Calculated properties

* bare Ru(0001), reaction C6H15O3Si* + H2O → Si(nPr)(OMe)3 + OH* at a full inhibitor layer of trimethoxy(propyl)silane (bound by Si(nPr)(OMe)3 → SiC6H15O3* + ½ H2; 1.9 per nm²), 1.57 nm² cell, gas at 10 Pa: transition-state theory on r²SCAN+rVV10 (remark: this method missed its lab check on layers' densities and losses; the loss may only thin the layer) log10(net TOF / s⁻¹) at 150 °C, without competing reactions -5.7, log10(net TOF / s⁻¹) at 250 °C, without competing reactions -4.5, log10(net TOF / s⁻¹) at 350 °C, without competing reactions -3.8, log10(net TOF / s⁻¹) at 450 °C, without competing reactions -3.2
* a-HfO2 on a-SiO2, Si atom (bonded to 1 H at 1.46 Å and 3 O at 1.61 to 1.65 Å; bonded to the added H; 1.8 Å into the amorphous SiO2 from the interface) at interstitial H (charge -1; 3.0 Å into the amorphous SiO2 from the interface) in a stack: HSE06 ΔSCF (remark: atoms' shifts narrowly missed their lab check; one small model of the interface; includes a wider rearrangement of the stack; the frozen core made Si's shifts 12% too large in test molecules) XPS binding-energy shift of Si 2p from the same atom's defect-free value -1.04 eV
* Pd substituting for N in free-standing single-layer h-BN: HSE06 hybrid DFT (remark: such sites, shapes and spins missed their lab check) net magnetic moment from spin at q = +1 0.0 μ_B, dNN(Pd–B), q = +1 2.03 Å, Bader charge on Pd (q = +1) -0.48 e, net magnetic moment from spin at q = 0 1 μ_B, dNN(Pd–B), q = 0 2.02 Å, Bader charge on Pd (q = 0) -0.81 e
* CaF2(111) slab, reaction Ca(NH3)* + 2 F* → Ca vacancy + CaF2(NH3)(g) at a top Ca atom (originally bonded to 7 F), 1.52 nm² cell: HSE06-D3(BJ)//r²SCAN+rVV10 (remark: not checked against measurements) ΔE_des of the etch product 6.13 eV
* *MoO(C2H5)Cl3 → *MoO(C2H4)Cl3 + *H over Mo(110): r²SCAN+rVV10//rev-vdW-DF2 (remark: the same calculation in rev-vdW-DF2 missed its lab check; only an estimate, as no saddle converged; the top lies below the separated reactants or products) Ea from the adsorbed reactant -0.11 eV
* the aqueous cleavage of the Si-C bond of Si(OH)F2-CH2SiH3 (a cluster model of SiC or SiCO) by acid hydrolysis with H3O⁺, 3 further explicit waters, etchant at 1 mol/L, associative path: r²SCAN-D4/SMD//B3LYP-D4 (remark: this method missed its lab check; the change with temperature is unreliable; probably too high, as the hydronium must stay beside the bond) common logarithm of the transition-state theory (TST) rate per bond per second in 1 molar etchant at 80 °C -14.1, common logarithm of the transition-state theory (TST) rate per bond per second in 1 molar etchant at 160 °C -11.1
* a-InGaZnO4 at a low density of 4.75 g/cm³, O atom (neighbours Zn at 2.01 Å (which has 4 O), Ga at 2.02 Å (3 O), In at 2.21 Å (5 O), In at 2.21 Å (4 O); 2.51 Å from the defect) at an O vacancy (charge 0; the missing O was bonded to 2 In and 1 Ga; nearest metals Ga at 1.4 Å, In at 1.7 Å, In at 2.3 Å, Ga at 3.3 Å and Zn at 3.8 Å): r2SCAN meta-GGA (remark: not checked against measurements; a learned potential made the glass; with the core hole its sign may differ) initial-state O 1s core-level binding energy shift relative to the O average in the defect-free film 0.46 eV, O 1s BE shift (initial state only, same atom, defective minus pristine) 0.34 eV
* copper (Cu) (No. 225), free-standing (111) slab, 1.86 nm thick,, 9 atomic layers, with 9 F atoms/nm² adsorbed in an ordered layer on the top face: r2SCAN meta-GGA density of states at the Fermi energy per conductor atom 0.292 states/(eV atom)
* the gas-phase addition WOF4 + CH3OH → W(CH3O)(OH)F4: ωB97X-D3(BJ) q(W) (Hirshfeld, product) 0.91 e
* gas-phase reaction GeHI3 → GeI3 + H: ωB97M-V//PBE0-D3(BJ) bond dissociation enthalpy, ΔH_298 291.7 kJ/mol, ΔG (298 K, 1 bar) 256 kJ/mol, ΔG (500 K, 1 bar) 231 kJ/mol, ΔG (700 K, 1 bar) 206 kJ/mol
* Si(111) covered with hydrogen except at the reacting site, band of the symmetric Ge-H stretch of GeH3 bonded to Si (one mode per cell) at the reacting site after the step GeH4(g) → GeH3* + H* (at two neighbouring top atoms (bare Si and bare Si)), 1.2 nm² cell: DFT (PBEsol) (remark: the product may have lower forms) avg. bond length (stretching bonds) 1.536 Å
* SiO2 (amorphous, ordinary density, from bond switching), reaction Si-O + NH3 → Si-NH2 + H-O of one molecule with one Si-O bond, mean over 3 typical bonds: r²SCAN+rVV10 (remark: barely checked against measurements; the glass is a bond-switching model; probably about 0.2 eV too low, to judge by coupled cluster on molecules; at some sites the attacked bond doesn't fully break) energy of the transition state with respect to the separated reactants (free molecule and glass) 1.85 eV
* an α-In2Se3-type monolayer of In2Se3, at -4% biaxial strain, uniform polarization reversal at fixed lattice: DFT (PBEsol) (remark: not checked against measurements) switching barrier 12.26 meV per 5-atom cell
* ferroelectric orthorhombic (Pca2_1) Hf0.5Zr0.5O2(111) sandwiched between short-circuited Pt(111) electrodes, 6 cation planes thick, ordered alloy, fcc Pt strained to fit the film, abrupt single-domain model, polarization counted from cubic fluorite: r²SCAN+rVV10 (remark: not checked against measurements) mean bulk cation–anion polar displacement along the out-of-plane direction 0.17 Å
* GaMe3 adsorbed on amorphous Si2N2O with 1.7 NH2, 3.4 OH and 3.4 NH per nm², coverage 0.85 per nm², intact: RPBE-D3//r²SCAN+rVV10 (remark: not checked against measurements; one small patch, and a learned potential made the glass; the surface is metastable, as it has a lower form) adsorption energy (negative if bound) -0.77 eV
* gas-phase DEA reaction VBr3 + e⁻ → VBr2 + Br⁻: PBE0-D3(BJ)//ωB97X-D3(BJ) (remark: not checked against measurements) Eth (thermochemical, 0 K) -0.40 eV
* the aqueous cleavage of the Si-Sn bond of SiF3-SnH3 (a cluster model of SiGeSn) by HF2⁻, 3 further explicit waters, etchant at 1 mol/L, associative path: PBE0-D3(BJ)/SMD//B3LYP-D4 (remark: this method missed its lab check) ΔG(separated reactants → reactant complex) at 25 °C 28.1 kJ/mol, relative free energy ΔG of the adduct IM1 at 25 °C (separated reactants taken as zero) -6.9 kJ/mol, Gibbs free energy of TS2 (Si–F bond formation with H transfer) relative to the separated reactants at 25 °C 11.6 kJ/mol, ΔG of the second intermediate vs. separated reactants (adduct, 25 °C) -8.5 kJ/mol, Gibbs free energy of TS3 (Si-Sn bond cleavage) relative to the separated reactants at 25 °C -4.3 kJ/mol, ΔG(INT3) vs. separated reactants (bond broken, new group on the center, 25 °C) -21.2 kJ/mol
* Al-Mo compound Al5Mo (No. 167), r2SCAN structure: DFT (PBEsol) ballistic conductance per unit area across the (0001) plane 0.378 ×10¹⁵ S/m², ballistic conductance per unit area across the (10-10) plane 0.346 ×10¹⁵ S/m², ballistic conductance per unit area across the (11-20) plane 0.342 ×10¹⁵ S/m², ballistic conductance per unit area across the (10-11) plane 0.348 ×10¹⁵ S/m²
* AbA BcB AbA BcB AbA polytype of 5-layer MoSe2, sites lettered from the bottom, anions in capitals: optB86b-vdW (remark: not checked against measurements) a (fixed at the monolayer value) 3.291 Å, interlayer binding energy Eb per interface 24.97 meV/Å^2, dipole potential step (upper vacuum relative to lower vacuum) 0.0 mV, vertical 2D polarization (up is positive) 0.000 pC/m
* Ru-site Ir in amorphous Ru50Ta50, mean over sites: RPBE on r²SCAN geometries (remark: not checked against measurements; a learned potential made the glass; only 2 sites gave a value) substitution energy relative to bulk Ir and bulk Ru -0.62 eV
* Ti-site-substituted SrTiO3 in the perovskite structure (6 Sn per 8 f.u.), one quasi-random cell, stress-free, space group P21, pseudocubic axes a ≤ b ≤ c: PBEsol on r²SCAN+rVV10 geometries (remark: this method missed its lab check) a-axis high-frequency permittivity ε∞ 4.61, high-frequency dielectric constant along b 4.67, cc component of the high-frequency dielectric tensor ε∞ 4.68
* OSG (SiCOH) with one methyl group per three Si atoms (modeled as Si30C10O55H30), one triplet O2 molecule, at one cell's lowest site, centred 2.56 Å from the nearest atom of the undisturbed glass, closest contact O to H 2.65 Å: rev-vdW-DF2 on r²SCAN+rVV10 geometries (remark: not checked against measurements; the glass is a bond-switching model; the search can miss sites where the gas takes an electron or reacts) solution energy E_sol (gas-phase reference, negative = bound) -0.23 eV
* ruthenium aluminide (RuAl) (No. 221), freestanding [100]-oriented nanowire, 1.17 nm in diameter,, 24 atoms per repeat, as Al12Ru12: RPBE on rescaled r²SCAN geometries (remark: this method missed its lab check on elements' work functions) workfunction ϕ 4.29 eV
* interstitial O in amorphous In-Ga-Zn oxide (In:Ga:Zn = 2:3:1), at a site where it rests at charge 0 as a peroxide ion, with O bonded to Ga at 1.93 Å, Ga at 1.96 Å, and O bonded to Ga at 2.00 Å, Ga at 2.07 Å: r2SCAN meta-GGA (remark: a learned potential made the glass; not checked against measurements, and a related check on crystals missed; a single hole may be bound too weakly; one site in one model; includes a lasting rearrangement of the glass) (-/0) thermodynamic transition level below the conduction band edge 0.35 eV, (2-/-) thermodynamic transition level below the conduction band edge 1.02 eV, (-/0) thermodynamic transition level above the valence band edge 1.24 eV, (2-/-) thermodynamic transition level above the valence band edge 0.57 eV
* the gas-phase dissociative ionization e⁻ + AlH2(NEtMe2) → AlH(NEtMe2)⁺ + H + 2 e⁻: B2GP-PLYP-D3(BJ)//ωB97X-D3(BJ) (remark: not checked against measurements) Eth (thermochemical, 0 K) 8.46 eV
* HfO2:Te (Pca2₁, Te on 6.25% of cation sites), stress-free, one quasi-random Hf30Te2O64 cell, single domain, axis 1 the long one and 3 along the polarization as counted from fluorite: r²SCAN+rVV10 (remark: not checked against measurements) elastic constant C44 97 GPa, elastic constant C55 98 GPa, elastic constant C66 132 GPa
* NH2/H-terminated AlN(10-10), with one NH2 per surface Al and one H per surface N, reaction N-H* + ZrCp(NMe2)3 → N-Zr(C5H5)(NMe2)2* + HNMe2 (first ligand exchange), 0.93 nm² cell: HSE06-D3(BJ)//r²SCAN+rVV10 (remark: not checked against measurements; includes a rearrangement after desorption) E_des (product) -0.34 eV
* amorphous TiO2, one H2O molecule: rev-vdW-DF2 on r²SCAN+rVV10 geometries (remark: not checked against measurements; a learned potential made the glass; for the intact gas, which may also react with the glass) E_sol (most stable site, vs. free gas, < 0 if bound, median of 5 cells) -0.58 eV
* polar o-Hf0.5Zr0.5O2 with 6.25% of the cations replaced by La and 1.56% of the O sites left vacant as compensation, clamped to the polar phase's (001) plane at +1% biaxial strain, in its own lowest orientation, one quasi-random Hf15Zr15La2O63 cell: DFT (PBEsol) (remark: not checked against measurements) energy relative to the polar o-phase (Pca2_1) film -5.1 meV per formula unit
* Si-terminated HfSi(210) slab with CH3O adsorbed (bulk axes b < c < a): rev-vdW-DF2 sum of net atomic Bader charges over the adsorbate -0.57 e, adsorption-induced work function change at a coverage of one adsorbate per 1.07 nm² -0.22 eV, top harmonic vibrational frequency of the adsorbed species 2964 1/cm
* β-Si3N4 (P63/m), B on Si's site next to P on Si's site, charge 0, atom: B with 4 N at 1.56 to 1.77 Å, part of the defect: PBEsol ΔSCF on r²SCAN geometries (remark: such values missed their lab check, which had only other elements) B 1s core-level binding energy shift relative to substitutional B on the Si site in charge state -1 0.75 eV
* 4H-silicon carbide, vacancy–N complex (V_Si–N_C), 4H polytype, charge 0, spin 3/2, on the hexagonal site of C and the quasi-cubic site of Si, about Cs symmetry, nucleus: Si with 4 C at 1.84 to 1.89 Å, 1.84 Å from the atom with the most spin, mean of 2 alike: PBEsol on HSE06 geometries (remark: a state with opposed spins is lower; not HSE06's ground state) atomic spin population (Voronoi partitioning) 0.014 electrons